DFT results

formula & system & method & remark & result \\
\hline
Al(N(CH3)2)3 adsorbed on Al/Ni-terminated NiAl(110) precovered with 3.0 (EtCp) per nm² & 1.64 nm² cell & RPBE//rev-vdW-DF2 & the same calculation in rev-vdW-DF2 missed its lab check on clean surfaces; it may split as it lands & energy of adsorption (negative = exothermic) 0.38 eV \\
PH$_3$ on the (2×2) reconstruction of GaAs(100) with mixed As-S dimers on top & coverage 0.78 per nm², intact & rev-vdW-DF2//r²SCAN+rVV10 & not checked against measurements; a bond of the surface opens & adsorption energy, defined as E(adsorbate/surface) − E(surface) − E(free adsorbate) -0.27 eV \\
adsorbed CH$_3$ on the Al/Cu-terminated (001) facet of the η2 phase of CuAl (lattice parameters a > c > b) & - & r²SCAN+rVV10//rev-vdW-DF2 & the same calculation in rev-vdW-DF2 missed its lab check & energy of adsorption (negative = exothermic) -2.31 eV; formation energy referenced to gas-phase CH$_4$ and H$_2$ 0.03 eV \\
EtOH adsorbed on AlN(10-10), with one OH on each top Al and one H on each top N & coverage 1.08 per nm², intact & HSE06-D3//r²SCAN+rVV10 & not checked against measurements; the surface is metastable, as it has a lower form & adsorption energy, defined as E(adsorbate/surface) − E(surface) − E(free adsorbate) -0.71 eV \\
AlEt3 adsorbed on GaN(0001), with NH2 on three in four of the top Ga atoms and NH3 on the rest & coverage 0.95 per nm², intact & RPBE-D3//r²SCAN+rVV10 & not checked against measurements; the slab has an unscreened polarization field; counts from the monomer, though the vapour can be largely dimers & adsorption energy, defined as E(adsorbate/surface) − E(surface) − E(free adsorbate) -1.07 eV \\
CH$_3$CH(CH$_3$)OH* on Rh(111) at an EtCp precoverage of 1.9 nm⁻² & 1.57 nm² cell & r²SCAN+rVV10//rev-vdW-DF2 & the same calculation in rev-vdW-DF2 missed its lab check on clean surfaces; the slab's lower magnetic state isn't used & energy of adsorption (negative = exothermic) -0.80 eV \\
I* on Ru(0001) with 2.9 pre-adsorbed CH$_2$CHCH$_2$* per nm² & 1.02 nm² cell & optB88-vdW//rev-vdW-DF2 & the same calculation in rev-vdW-DF2 missed its lab check on clean surfaces & energy of adsorption (negative = exothermic) -3.58 eV; ΔE$_{ads}$ relative to the clean surface (positive = weaker adsorption) 0.03 eV \\
atomic F adsorbed on Al-terminated γ-TiAl(110) precovered with 17.5 Al per nm² & 1.37 nm² cell & r²SCAN+rVV10//rev-vdW-DF2 & the same calculation in rev-vdW-DF2 missed its lab check on clean surfaces; the slab's lower magnetic state isn't used & energy of adsorption (negative = exothermic) -5.53 eV; ΔE$_{ads}$ relative to the clean surface (positive = weaker adsorption) -0.36 eV \\
CH3 adsorbed on Al/Rh-terminated RhAl(110) precovered with 3.0 PF3 per nm² & 1.01 nm² cell & optB88-vdW//rev-vdW-DF2 & the same calculation in rev-vdW-DF2 missed its lab check on clean surfaces & energy of adsorption (negative = exothermic) -1.89 eV; ΔE$_{ads}$ relative to the clean surface (positive = weaker adsorption) -0.06 eV \\
SiH(CH3)3 adsorbed on Mo(110) precovered with 2.3 acac per nm² & 1.75 nm² cell, acac: acetylacetonate & rev-vdW-DF2 & this method missed its lab check on clean surfaces; the layer has a lower arrangement that the search missed & energy of adsorption (negative = exothermic) -0.44 eV \\
O$_3$* on Ir(111) at an EtCp precoverage of 1.2 nm⁻² & 1.61 nm² cell & rev-vdW-DF2 & this method missed its lab check on clean surfaces; an adsorbed state may be short-lived; it may split as it lands & energy of adsorption (negative = exothermic) -2.96 eV \\
atomic N adsorbed on hydroxylated α-Al2O3(1-102), with 4.1 terminal OH and 4.1 bridging OH per nm² & coverage 0.82 per nm² & ωB97M-V//r²SCAN+rVV10 & not checked against measurements; at best metastable, as a reacted form is lower in r2SCAN+rVV10; a bond of the surface opens & adsorption energy, defined as E(adsorbate/surface) − E(surface) − E(free adsorbate) -1.04 eV; E$_{ad}$ referenced to 0.5 N$_2$ 3.97 eV \\
CH$_3$Cl adsorbed on Al/Cu-terminated θ-CuAl$_2$ (101) slab & - & rev-vdW-DF2 & this method missed its lab check & energy of adsorption (negative = exothermic) -0.29 eV; E$_f$ [CH$_4$(g)/HCl(g)/H$_2$(g) reference] 0.55 eV \\
SiH2I2 adsorbed on Si-terminated Mo3Si(110) precovered with 3.7 N(CH3)2 per nm² & 1.35 nm² cell & RPBE//rev-vdW-DF2 & the same calculation in rev-vdW-DF2 missed its lab check on clean surfaces; the layer rearranges into a higher form than its reference, and a lower one may exist; the search may have missed a lower arrangement of the layer & energy of adsorption (negative = exothermic) 0.44 eV \\
CF$_2$ on Si(100)-(2×1) with each dimer atom capped by a single Br & coverage 0.85 per nm², intact & ωB97M-V//r²SCAN+rVV10 & not checked against measurements; at best metastable, as a reacted form is lower in r2SCAN+rVV10 & adsorption energy, defined as E(adsorbate/surface) − E(surface) − E(free adsorbate) -0.14 eV \\
CO on fluorinated tetragonal (anatase) TiO$_2$(001) with terminal F at 4.7 nm⁻² & coverage 0.78 per nm², intact & rev-vdW-DF2//r²SCAN+rVV10 & not checked against measurements; the real surface's reconstruction is left out & adsorption energy, defined as E(adsorbate/surface) − E(surface) − E(free adsorbate) -0.17 eV \\
TaH3Cp2 adsorbed on N-terminated ε-TaN(10-11) & - & rev-vdW-DF2 & this method missed its lab check; an adsorbate's ring lies on the surface, and has nearly left its metal & energy of adsorption (negative = exothermic) -3.49 eV; formation energy w.r.t. Ta(s) + CH$_4$(g) + H$_2$(g) 7.39 eV \\
MgCp2 adsorbed on bare Cu(100) & coverage 0.99 per nm², intact & r²SCAN+rVV10 & this method missed its lab check; at best metastable, as a reacted form is lower in r2SCAN+rVV10 & adsorption energy, defined as E(adsorbate/surface) − E(surface) − E(free adsorbate) -1.07 eV \\
TiCl$_3$* on Si/Ti-terminated Ti$_5$Si$_3$(0001) & - & rev-vdW-DF2 & this method missed its lab check; the program warned about an electronic state & energy of adsorption (negative = exothermic) -4.34 eV; formation energy w.r.t. Ti(s) + HCl(g) + H$_2$(g) -7.01 eV \\
W(NtBu)2(NMe2)2 adsorbed on hydroxylated β-Ga2O3(010), with 5.8 terminal OH and 5.8 bridging OH per nm² & coverage 0.49 per nm², intact & r²SCAN+rVV10 & not checked against measurements; at best metastable, as a reacted form is lower in r2SCAN+rVV10 & adsorption energy, defined as E(adsorbate/surface) − E(surface) − E(free adsorbate) -1.57 eV \\
CoH(PF$_3$)$_4$(ads) on (Co,Si)-terminated CoSi(100) with CH$_3$(ads) already present at 5.1 nm⁻² & 1.56 nm² cell & RPBE//rev-vdW-DF2 & the same calculation in rev-vdW-DF2 missed its lab check on clean surfaces; it may split as it lands & energy of adsorption (negative = exothermic) 0.24 eV; ΔE$_{ads}$ relative to the clean surface (positive = weaker adsorption) -0.34 eV \\
HI adsorbed on Si-terminated PtSi(011) (axes b < a < c) precovered with 6.3 I per nm² & 1.58 nm² cell & r²SCAN+rVV10//rev-vdW-DF2 & the same calculation in rev-vdW-DF2 missed its lab check on clean surfaces; the surface itself rearranges & energy of adsorption (negative = exothermic) -0.28 eV \\
NF$_3$ on an initially clean (110) surface of InP & coverage 0.68 per nm², intact & RPBE-D3//r²SCAN+rVV10 & the same calculation in r2SCAN+rVV10 missed its lab check; at best metastable, as a reacted form is lower in r2SCAN+rVV10 & adsorption energy, defined as E(adsorbate/surface) − E(surface) − E(free adsorbate) -0.07 eV \\
NO/Ni$_2$Al$_3$(10-11) (Al-terminated) & - & r²SCAN+rVV10//rev-vdW-DF2 & the same calculation in rev-vdW-DF2 missed its lab check & energy of adsorption (negative = exothermic) -4.38 eV; E$_f$ [NH$_3$(g)/H$_2$O(g)/H$_2$(g) reference] 0.07 eV \\
CH$_3$CHNCH$_3$* on Co/Si-terminated CoSi$_2$(110) & - & rev-vdW-DF2 & this method missed its lab check & energy of adsorption (negative = exothermic) -1.66 eV; E$_f$ [CH$_4$(g)/NH$_3$(g)/H$_2$(g) reference] 1.80 eV \\
NF$_3$ on fluorinated rutile SnO$_2$(110) (4.7 terminal F and 4.7 bridging F per nm²) & coverage 0.78 per nm², intact & HSE06-D3//r²SCAN+rVV10 & not checked against measurements; depends on the slab's thickness & adsorption energy, defined as E(adsorbate/surface) − E(surface) − E(free adsorbate) -0.14 eV \\
SiH$_2$I$_2$/Mo$_5$Si$_3$(110) (Si-terminated) & - & optB88-vdW//rev-vdW-DF2 & the same calculation in rev-vdW-DF2 missed its lab check; some starts fell apart, so it may be short-lived & energy of adsorption (negative = exothermic) -1.99 eV; E$_f$ [HI(g)/SiH$_4$(g)/H$_2$(g) reference] -3.35 eV \\
SiH$_2$I$_2$ adsorbed on silicon-terminated RhSi(011) with the MnP structure (lattice axes b < a < c) and a precoverage of 8.8 Cl per nm² & 1.58 nm² cell & r²SCAN+rVV10//rev-vdW-DF2 & the same calculation in rev-vdW-DF2 missed its lab check on clean surfaces & energy of adsorption (negative = exothermic) -0.76 eV \\
OH adsorbed on the clean Au(111) surface & coverage 0.86 per nm², intact & vdW-DF2 & the same calculation in r2SCAN+rVV10 missed its lab check; the real surface's reconstruction is left out & adsorption energy, defined as E(adsorbate/surface) − E(surface) − E(free adsorbate) -2.20 eV \\
H$_2$O$_2$ on the clean bixbyite Y$_2$O$_3$(111) surface & coverage 0.52 per nm², intact & HSE06-D3//r²SCAN+rVV10 & at best metastable, as a reacted form is lower in r2SCAN+rVV10 & adsorption energy, defined as E(adsorbate/surface) − E(surface) − E(free adsorbate) -1.34 eV \\
EtSH adsorbed on bare monoclinic ZrO2(001) & coverage 0.93 per nm², intact & r²SCAN+rVV10 & not checked against measurements; the surface is metastable, as it has a lower form; at best metastable, as a reacted form is lower in r2SCAN+rVV10 & adsorption energy, defined as E(adsorbate/surface) − E(surface) − E(free adsorbate) -1.19 eV \\
atomic Cl adsorbed on Ru/Si-terminated CsCl-type RuSi(110) precovered with 8.2 Cl per nm² & 0.97 nm² cell & optB88-vdW//rev-vdW-DF2 & the same calculation in rev-vdW-DF2 missed its lab check on clean surfaces; the surface itself rearranges; the layer rearranges into a higher form than its reference, and a lower one may exist; the layer has a lower arrangement that the search missed; the search may have missed a lower arrangement of the layer & energy of adsorption (negative = exothermic) -2.28 eV; ΔE$_{ads}$ relative to the clean surface (positive = weaker adsorption) 0.70 eV \\